DFT results

Within r2SCAN+rVV10, MoBiO3 [P-1, #2] (remark: the magnetic order is undecided) is found to have a max. atomic moment of 0.22 μ_B, a magnetization of 0.00 T, a modulus of the electron spin polarization P(EF) of 0.00 % and an energy advantage of parallel spin alignment over the best alternative arrangement of 0.0 meV per magnetic atom.
Within r2SCAN+U, NiFe2F8 [C2] is found to have a calculated bandgap of 3.2 eV.
CoSbO3 [Pbcm, #57] was studied in r2SCAN+U+rVV10, where its volume per atom equals 12 A^3/atom.
CaPd4Si2 [P42/mnm] was studied in DFT (r2SCAN), where its volume per atom equals 16 A^3/atom.
Within DFT (r2SCAN), PtRhCoFe6(01-13) [P-3m1, #164] is found to have a surface energy γ of 2.5 J m-2.
Within r2SCAN+U, SrMnSO6 [P312] is found to have a formation energy per atom of -1.9 eV per atom.
ScCrTe2 [P-3m1] was studied in DFT (r2SCAN), where its crystallographic density Dx equals 5.81 g/cc, its E_compound − E_competing phases equals 98 meV per atom, its crystal binding energy relative to isolated atoms equals 3.92 eV per atom and its DOS at EF equals 0.30 per eV per atom.
Within DFT (r2SCAN), BaSe3 [P-421m] is found to have a net spin moment of 0.0 μ_B/atom.